## clean Rh(111), surface Rh atom (bonded to H and 9 Rh, and to Al of the adsorbate; 0.1 Å above the adsorbate-free surface's top heavy atom) beside reacted AlHMe2 (split into C2H6Al (on Rh) and H (on Rh)), adsorbate coverage of 1.01 per nm²
r2SCAN+rVV10 results
remark: other products may be lower
rhodium–hydrogen bond length: 1.79 Å
d_min(Rh–Rh): 2.68 Å
longest Rh-Rh bond distance: 2.76 Å
Rh–Al bond length to the adsorbate: 2.43 Å